transition-state theory on r2SCAN+rVV10 predicts that the reaction LaCp3 → C15H14La* + H* (by C-H scission; LaCp3 = tris(cyclopentadienyl)lanthanum) at a full inhibitor layer of butanethiol (bound by BuSH → C4H9S* + ½ H2; 6.1 per nm²), less one molecule per cell, on bare W(110) slab (supercell area 1.48 nm², p_gas = 10 Pa) (remark: not checked against measurements; from a constrained structure, not a true saddle; the inhibitors move aside, over an unknown barrier; the reference layer relaxed to a lower form; the top may be a constrained point on the way into the layer; with estimated vibrations) has an Arrhenius activation energy at 250 °C, relative to the adsorbed state of 3.75 eV, a base-10 logarithm of the Arrhenius A factor for reaction from the adsorbed precursor state in s⁻¹ at 250 °C of 11.0, a base-10 logarithm of the unimolecular rate constant from the adsorbed state in s⁻¹ at 250 °C of -25.1 and a decadic logarithm of the reaction probability per incident molecule at 250 °C of -36.1. transition-state theory on r2SCAN+rVV10 gives the reaction Ru(tmm)(CO)3 → Ru(tmm)(CO)2* + CO* (Ru(tmm)(CO)3 = tricarbonyl(trimethylenemethane)ruthenium) at a full inhibitor layer of acetone (bound by acetone → C3H5O* + ½ H2; 3.4 per nm²) on clean TiN (100) facet (supercell area 1.78 nm², p_gas = 10 Pa) (remark: not checked against measurements; from a constrained structure, not a true saddle; its electronic state is in doubt; with estimated vibrations) an Arrhenius activation energy at 250 °C, relative to the adsorbed state of 1.55 eV, a base-10 logarithm of the Arrhenius A factor for reaction from the adsorbed precursor state in s⁻¹ at 250 °C of 13.1, a base-10 logarithm of the unimolecular rate constant from the adsorbed state in s⁻¹ at 250 °C of -1.8 and a log10 of the forward rate per site in s⁻¹ at 250 °C, ignoring the reverse reaction of -11.2. transition-state theory on rev-vdW-DF2//r2SCAN+rVV10 predicts that the reaction Ru(acac)2(CO)2 → Ru(acac)(CO)2* + acac* (Ru(acac)2(CO)2 = bis(acetylacetonato)dicarbonylruthenium) on bare Cu(111) (1.48 nm² cell, gas at 10 Pa) (remark: this method missed its lab check on sticking probabilities; a higher saddle may lie on the way; the adsorbed molecule has a nearly broken bond) has an Arrhenius activation energy at 250 °C, relative to the adsorbed state of 0.22 eV, a base-10 logarithm of the unimolecular rate constant from the adsorbed state in s⁻¹ at 250 °C of 10.5 and a log10 of the forward rate per site in s⁻¹ at 250 °C, ignoring the reverse reaction of 4.1. transition-state theory on HSE06-D3(BJ)//r2SCAN+rVV10 predicts that the reaction O-H* + Ru(EtCp)2 → O-Ru(EtCp)* + EtCpH (Ru(EtCp)2 = bis(ethylcyclopentadienyl)ruthenium) on aminated monoclinic HfO2(001) surface with 3.8 NH2 and 3.8 OH groups per nm² (all in bridging sites) (supercell area 1.06 nm², p_gas = 10 Pa) (remark: r2SCAN+rVV10 missed its lab check on sticking probabilities; a higher saddle may lie on the way; crowded by its periodic images; the slab has a lower form) has an Arrhenius activation energy at 250 °C, relative to the adsorbed state of 2.45 eV, a base-10 logarithm of the unimolecular rate constant from the adsorbed state in s⁻¹ at 250 °C of -10.5, a log10 of the reverse rate constant in s⁻¹ at 250 °C of 7.1 and a decadic logarithm of the reaction probability per incident molecule at 250 °C of -17.8. transition-state theory on optB88-vdW//r2SCAN+rVV10 gives the reaction Ru(acac)2(CO)2 → Ru(acac)2(CO)* + CO* (Ru(acac)2(CO)2 = bis(acetylacetonato)dicarbonylruthenium) at a full inhibitor layer of acetylacetone (enol) (bound by Hacac → C5H7O2* + ½ H2; 2.5 per nm²), less one molecule per cell, on bare Ru(0001) slab (supercell area 1.57 nm², p_gas = 10 Pa) (remark: not checked against measurements; with estimated vibrations) an Arrhenius activation energy at 250 °C, relative to the adsorbed state of 0.46 eV, a base-10 logarithm of the unimolecular rate constant from the adsorbed state in s⁻¹ at 250 °C of 8.6, a log10 of the reverse rate constant in s⁻¹ at 250 °C of 10.8 and a log10 of the forward rate per site in s⁻¹ at 250 °C, ignoring the reverse reaction of 4.1. transition-state theory on r2SCAN+rVV10 gives the reaction [C6H5N]H* + Ru(EtCp)2 → [C6H5N]Ru(EtCp)* + EtCpH (Ru(EtCp)2 = bis(ethylcyclopentadienyl)ruthenium) at a full inhibitor layer of aniline (bound by aniline → C6H6N* + H*; 1.4 per nm²) on dried amorphous SiO2 with 1.4 × 10¹⁴ free OH/cm² and strained, exposed surface Si (supercell area 1.45 nm², p_gas = 10 Pa) (remark: not checked against measurements; one patch of a glass that a learned potential made; the slab has a lower form; with estimated vibrations) an Arrhenius activation energy at 250 °C, relative to the adsorbed state of 2.86 eV, a base-10 logarithm of the Arrhenius A factor for reaction from the adsorbed precursor state in s⁻¹ at 250 °C of 11.1, a base-10 logarithm of the unimolecular rate constant from the adsorbed state in s⁻¹ at 250 °C of -16.5, a log10 of the reverse rate constant in s⁻¹ at 250 °C of 3.5, an Ea for desorption of the gaseous product (Arrhenius, 250 °C) of 0.88 eV and a log10 of the attempt frequency for desorption of the volatile product in s⁻¹ at 250 °C of 20.5.